Relaxed structures from a DFT study of S on O's site in SiO2 (P3221)

They can include metastable forms, forms that only their symmetry keeps from distorting, and reference structures, such as a clean host or a free molecule. Many lattices were held, and may come from another functional. Learned potentials proposed many of the starting structures, and made any amorphous part.

A supercell with the defect (47 O, 1 S and 24 Si atoms), relaxed in r2SCAN:
72
Lattice="0 -8.5203 -5.416 0 8.5203 -5.416 9.8384 0 -5.416" pbc="T T T"
O 7.751 0.764 -13.769
O 8.676 3.182 -13.276
O 6.171 -1.221 -13.19
Si 9.7 -4.276 -12.62
Si 7.05 -0.025 -12.558
Si 9.666 4.274 -12.621
O 8.752 -3.125 -12.011
O 8.713 5.38 -11.939
O 6.11 1.011 -11.765
O 3.21 -0.571 -11.468
O 8.16 -0.619 -11.541
O 5.769 3.606 -11.49
Si 8.675 -1.99 -10.862
Si 3.753 -1.962 -10.845
Si 8.663 6.504 -10.783
Si 6.23 2.255 -10.74
O 2.937 2.542 -10.299
O 7.681 -5.882 -10.238
O 5.21 -1.736 -10.192
O 7.739 2.455 -10.203
O 2.775 -2.511 -9.685
O 7.668 -2.476 -9.695
O 7.672 6.052 -9.587
S 0.449 1.165 -9.55
O 5.308 1.9 -9.465
Si 8.5 -6.478 -8.981
Si 1.327 -2.307 -9.011
Si 6.216 -2.247 -9.033
Si 3.776 2.046 -8.998
Si 8.728 1.97 -9.015
Si 6.181 6.246 -9.003
O 5.626 4.835 -8.454
O 0.827 -3.696 -8.362
O 5.711 -3.637 -8.39
O 3.264 0.637 -8.4
O 8.221 0.577 -8.379
O 3.889 -5.453 -7.865
O 6.294 -1.13 -7.866
O 1.426 -1.202 -7.836
O 8.777 3.085 -7.84
O 3.689 3.161 -7.828
Si 4.695 4.286 -7.252
Si 4.808 -4.296 -7.219
Si 2.344 -0.017 -7.235
Si 7.254 -0.006 -7.22
O 1.581 -7.183 -6.846
O 3.855 -3.176 -6.558
O 6.35 1.184 -6.617
O 3.811 5.474 -6.623
O 1.41 1.088 -6.532
O 3.314 -0.637 -6.103
O 0.783 3.605 -6.087
O 5.659 3.68 -6.111
O 0.787 -4.844 -5.995
O 8.147 -0.641 -6.032
Si 1.479 -6.225 -5.547
Si 6.24 2.32 -5.48
Si 3.779 -2.021 -5.429
Si 1.333 2.245 -5.415
O 5.232 -1.757 -4.783
O 0.291 -1.743 -4.796
O 2.788 2.512 -4.772
O 0.298 6.68 -4.746
O 2.748 -2.5 -4.277
O 5.272 1.795 -4.308
O 0.349 1.752 -4.235
Si 1.294 -2.234 -3.628
Si 3.822 1.983 -3.648
O 3.401 0.531 -3.071
O 0.75 -3.589 -2.942
O 1.397 -1.084 -2.494
Si 2.401 0.029 -1.904

A supercell with the defect (47 O, 1 S and 24 Si atoms), relaxed in HSE06:
72
Lattice="0 -8.5203 -5.416 0 8.5203 -5.416 9.8384 0 -5.416" pbc="T T T"
O 7.757 0.778 -13.755
O 8.695 3.191 -13.292
O 6.183 -1.211 -13.199
Si 9.702 -4.276 -12.617
Si 7.058 -0.024 -12.556
Si 9.678 4.275 -12.622
O 8.759 -3.129 -12.006
O 8.723 5.366 -11.93
O 6.118 1.001 -11.755
O 3.215 -0.584 -11.477
O 8.165 -0.627 -11.549
O 5.77 3.592 -11.5
Si 8.67 -1.994 -10.862
Si 3.75 -1.968 -10.842
Si 8.659 6.495 -10.785
Si 6.225 2.249 -10.74
O 2.916 2.551 -10.284
O 7.676 -5.888 -10.232
O 5.194 -1.735 -10.174
O 7.725 2.455 -10.193
O 2.76 -2.513 -9.695
O 7.653 -2.477 -9.71
S 0.438 1.148 -9.558
O 7.654 6.052 -9.604
O 5.291 1.901 -9.477
Si 8.504 -6.475 -8.982
Si 1.323 -2.306 -9.007
Si 6.214 -2.243 -9.031
Si 8.724 1.978 -9.017
Si 3.768 2.055 -8.997
Si 6.176 6.253 -9.005
O 5.716 -3.627 -8.379
O 8.227 0.59 -8.372
O 3.259 0.65 -8.397
O 5.629 4.847 -8.446
O 0.837 -3.689 -8.344
O 3.896 -5.442 -7.878
O 6.309 -1.124 -7.874
O 8.781 3.097 -7.852
O 1.429 -1.195 -7.845
O 3.699 3.169 -7.832
Si 4.814 -4.296 -7.219
Si 2.345 -0.016 -7.239
Si 7.266 -0.008 -7.221
Si 4.705 4.285 -7.25
O 1.593 -7.19 -6.834
O 6.361 1.17 -6.607
O 3.824 5.463 -6.608
O 3.865 -3.183 -6.549
O 1.414 1.08 -6.526
O 3.316 -0.647 -6.119
O 0.791 3.595 -6.098
O 5.671 3.665 -6.123
O 0.774 -4.861 -5.994
O 8.161 -0.654 -6.046
Si 1.471 -6.234 -5.541
Si 6.242 2.311 -5.481
Si 3.774 -2.022 -5.432
Si 1.331 2.24 -5.416
O 5.214 -1.752 -4.771
O 0.274 -1.742 -4.782
O 2.779 2.507 -4.765
O 0.283 6.672 -4.73
O 2.732 -2.494 -4.293
O 5.263 1.796 -4.319
O 0.337 1.758 -4.246
Si 1.29 -2.225 -3.629
Si 3.821 1.988 -3.649
O 3.408 0.543 -3.061
O 0.759 -3.574 -2.931
O 1.407 -1.073 -2.504
Si 2.41 0.03 -1.903

A supercell with the defect (47 O, 1 S and 24 Si atoms), relaxed in PBEsol:
72
Lattice="0 -8.5203 -5.416 0 8.5203 -5.416 9.8384 0 -5.416" pbc="T T T"
O 7.759 0.729 -13.8
O 8.671 3.155 -13.259
O 6.158 -1.236 -13.173
Si 9.689 -4.279 -12.615
Si 7.047 -0.025 -12.562
Si 9.659 4.272 -12.622
O 8.733 -3.113 -12.027
O 8.691 5.391 -11.961
O 6.096 1.033 -11.795
O 8.158 -0.596 -11.522
O 5.764 3.636 -11.473
O 3.203 -0.553 -11.448
Si 8.678 -1.982 -10.86
Si 3.758 -1.955 -10.843
Si 8.665 6.508 -10.787
Si 6.232 2.266 -10.745
O 7.712 -5.88 -10.255
O 2.95 2.558 -10.309
O 5.23 -1.72 -10.207
O 7.753 2.468 -10.221
O 2.796 -2.523 -9.665
O 7.688 -2.484 -9.675
O 7.688 6.043 -9.575
S 0.477 1.136 -9.538
O 5.323 1.889 -9.456
Si 8.52 -6.498 -8.989
Si 1.331 -2.316 -9.01
Si 6.22 -2.252 -9.031
Si 3.779 2.041 -8.998
Si 8.727 1.966 -9.017
Si 6.184 6.241 -9.005
O 5.622 4.816 -8.473
O 0.827 -3.718 -8.37
O 5.705 -3.658 -8.411
O 3.267 0.616 -8.417
O 8.212 0.557 -8.399
O 3.868 -5.462 -7.846
O 1.405 -1.211 -7.822
O 6.277 -1.145 -7.843
O 3.68 3.147 -7.809
O 8.756 3.073 -7.825
Si 4.692 4.286 -7.251
Si 4.796 -4.29 -7.219
Si 2.331 -0.011 -7.239
Si 7.246 -0.006 -7.219
O 1.567 -7.168 -6.862
O 3.835 -3.153 -6.579
O 1.386 1.109 -6.556
O 6.332 1.194 -6.63
O 3.797 5.485 -6.637
O 3.3 -0.609 -6.083
O 0.781 3.635 -6.063
O 5.666 3.703 -6.093
O 0.773 -4.832 -5.97
O 8.152 -0.617 -6.017
Si 1.477 -6.224 -5.54
Si 6.249 2.327 -5.476
Si 3.779 -2.007 -5.428
Si 1.335 2.255 -5.414
O 0.311 -1.732 -4.813
O 5.249 -1.741 -4.799
O 2.807 2.519 -4.788
O 0.317 6.681 -4.765
O 2.767 -2.507 -4.258
O 5.295 1.794 -4.284
O 0.364 1.744 -4.219
Si 1.297 -2.239 -3.627
Si 3.825 1.978 -3.644
O 3.401 0.512 -3.081
O 0.747 -3.611 -2.96
O 1.377 -1.094 -2.475
Si 2.392 0.031 -1.901

A supercell with the defect (47 O, 1 S and 24 Si atoms), relaxed in RPBE:
72
Lattice="0 -8.5203 -5.416 0 8.5203 -5.416 9.8384 0 -5.416" pbc="T T T"
O 7.758 0.709 -13.824
O 6.159 -1.25 -13.16
O 8.646 3.146 -13.238
Si 9.679 -4.275 -12.618
Si 7.048 -0.024 -12.566
Si 9.649 4.271 -12.625
O 8.722 -3.097 -12.041
O 8.681 5.407 -11.982
O 6.087 1.046 -11.816
O 8.171 -0.569 -11.515
O 5.765 3.657 -11.464
O 3.195 -0.54 -11.431
Si 8.689 -1.969 -10.862
Si 3.761 -1.952 -10.842
Si 6.234 2.273 -10.751
Si 8.675 6.515 -10.789
O 7.715 -5.865 -10.261
O 2.958 2.564 -10.315
O 5.244 -1.71 -10.218
O 7.764 2.476 -10.232
O 2.816 -2.541 -9.652
O 7.707 -2.48 -9.665
O 7.711 6.028 -9.565
S 0.479 1.155 -9.532
O 5.333 1.876 -9.455
Si 8.513 -6.497 -8.989
Si 1.339 -2.328 -9.011
Si 6.226 -2.253 -9.033
Si 3.783 2.032 -8.999
Si 8.725 1.962 -9.016
Si 6.198 6.229 -9.003
O 5.632 4.798 -8.476
O 0.824 -3.738 -8.388
O 5.71 -3.672 -8.427
O 8.209 0.543 -8.406
O 3.276 0.597 -8.42
O 3.856 -5.464 -7.839
O 1.402 -1.227 -7.809
O 6.263 -1.153 -7.829
O 3.67 3.14 -7.804
O 8.736 3.07 -7.814
Si 4.793 -4.285 -7.224
Si 2.329 -0.016 -7.232
Si 7.238 -0.005 -7.214
Si 4.685 4.287 -7.25
O 1.54 -7.167 -6.865
O 3.781 5.496 -6.652
O 3.826 -3.139 -6.594
O 1.371 1.109 -6.561
O 6.315 1.202 -6.638
O 3.305 -0.592 -6.062
O 0.779 3.649 -6.055
O 5.654 3.719 -6.073
O 0.774 -4.811 -5.964
O 8.152 -0.599 -6.001
Si 1.475 -6.212 -5.541
Si 6.243 2.333 -5.472
Si 3.789 -2.003 -5.424
Si 1.334 2.259 -5.414
O 0.333 -1.722 -4.826
O 5.27 -1.74 -4.805
O 2.815 2.527 -4.798
O 0.34 6.683 -4.784
O 5.3 1.779 -4.273
O 2.785 -2.518 -4.243
O 0.372 1.737 -4.208
Si 1.302 -2.25 -3.626
Si 3.822 1.973 -3.642
O 3.387 0.501 -3.082
O 0.743 -3.636 -2.983
O 1.359 -1.111 -2.456
Si 2.374 0.027 -1.893
